Simulation summary

GaCuCoSb (Pmc21, No. 26), +2% biaxial strain in the (001) plane, other dimensions held | PW91 | density of states within about 0.2 eV of the Fermi level: 0.372 states/eV per atom
Sn7Si (Cm) | DFT (LDA) (remark: doubtful) | density of states within about 0.2 eV of the Fermi level: 0.080 states/eV per atom
TiHf2P2O (I4/mmm, No. 139) | DFT-PBE | density of states within about 0.2 eV of the Fermi level: 0.722 states/eV per atom
copper | PW91 | density of states within about 0.2 eV of the Fermi level: 0.296 states/eV per atom | mean Fermi velocity: 10.98 10⁵ m/s
palladium(IV) oxide (P42/mnm, No. 136), at 8 GPa | DFT-PBEsol | density of states within about 0.2 eV of the Fermi level: 0.801 states/eV per atom
InLi2La (Fm-3m, No. 225) | DFT-PBE | density of states within about 0.2 eV of the Fermi level: 0.294 states/eV per atom | mean Fermi velocity: 3.723 10⁵ m/s
molybdenum mononitride (I4/mmm, No. 139) | PBE+D3(BJ) | density of states within about 0.2 eV of the Fermi level: 0.473 states/eV per atom | mean Fermi velocity: 4.646 10⁵ m/s
ZrHfS4 (R-3m, No. 166), at 6 GPa | DFT-r2SCAN | density of states within about 0.2 eV of the Fermi level: 0.105 states/eV per atom
B2 ZrPt | WC | density of states within about 0.2 eV of the Fermi level: 0.985 states/eV per atom | mean Fermi velocity: 5.719 10⁵ m/s
full-Heusler MnCo2Si | DFT-PBE (remark: doubtful) | density of states within about 0.2 eV of the Fermi level: 0.292 states/eV per atom | spin polarisation near the Fermi level: 99.19 %
NiSi (Pmmn), -0.75% uniaxial strain along [100] | DFT (LDA) | density of states within about 0.2 eV of the Fermi level: 0.262 states/eV per atom | mean Fermi velocity: 5.961 10⁵ m/s | energy relative to the unstrained cell: 0.181 meV/atom | uniaxial stress, positive in tension: -0.735 GPa
Hf2NbC2N (I4mm) | DFT-PBE | density of states within about 0.2 eV of the Fermi level: 0.293 states/eV per atom | Drude plasma energy (mean over directions): 5.733 eV | Drude plasma energy (in the basal plane): 6.456 eV | Drude plasma energy (along c): 3.903 eV | resistivity times mean free path, ρλ (mean over directions): 11.04 10⁻¹⁶ Ω m² | resistivity times mean free path, ρλ (in the basal plane): 9.068 10⁻¹⁶ Ω m²
Ti2SSe3 (P3m1, No. 156) | DFT (LDA) | density of states within about 0.2 eV of the Fermi level: 0.310 states/eV per atom
Ag3Pd (I4/mmm, No. 139), +3% uniaxial strain along [001], other dimensions held | DFT-r2SCAN | density of states within about 0.2 eV of the Fermi level: 0.276 states/eV per atom | mean Fermi velocity: 10.73 10⁵ m/s
NbAl (Cmmm) | WC | density of states within about 0.2 eV of the Fermi level: 0.463 states/eV per atom
rock salt scandium monoantimonide (Fm-3m, No. 225) | DFT-r2SCAN | density of states within about 0.2 eV of the Fermi level: 0.145 states/eV per atom | shear modulus (Hill average): 41.58 GPa | Young's modulus (Hill average): 104.2 GPa | elastic constant C11: 160.0 GPa | elastic constant C12: 25.78 GPa | elastic constant C44: 29.87 GPa
MnP-type PtGe (Pnma), +2% uniaxial strain along [010], other dimensions held | DFT-PBEsol | density of states within about 0.2 eV of the Fermi level: 0.268 states/eV per atom | energy relative to the unstrained cell: 4.420 meV/atom | uniaxial stress, positive in tension: 4.073 GPa
AgZr3 (Pm-3m, No. 221), -1.5% biaxial strain in the (001) plane, other dimensions held | DFT-PBEsol | density of states within about 0.2 eV of the Fermi level: 1.254 states/eV per atom | mean Fermi velocity: 2.984 10⁵ m/s | energy relative to the unstrained cell: 7.018 meV/atom | mean in-plane stress, positive in tension: -3.666 GPa
InAg (R-3m, No. 166) | DFT-PBE | density of states within about 0.2 eV of the Fermi level: 0.388 states/eV per atom
PdIrGeSi (Pm, No. 6), -1.2% biaxial strain in the (100) plane | revPBE | density of states within about 0.2 eV of the Fermi level: 0.212 states/eV per atom
CoPd3Ge2Si2 (Pm), at 6 GPa | DFT (LDA) | density of states within about 0.2 eV of the Fermi level: 0.277 states/eV per atom
titanium monosilicide (Cmmm, No. 65) | SCAN | density of states within about 0.2 eV of the Fermi level: 0.501 states/eV per atom
HfZrTi2Si4 (Pmmm) | optB88-vdW | density of states within about 0.2 eV of the Fermi level: 0.535 states/eV per atom
rhenium(VI) chloride (R-3, No. 148), at 6 GPa | rev-vdW-DF2 | density of states within about 0.2 eV of the Fermi level: 0.617 states/eV per atom | spin polarisation near the Fermi level: 28.88 % | largest spin moment on one atom: 0.583 μB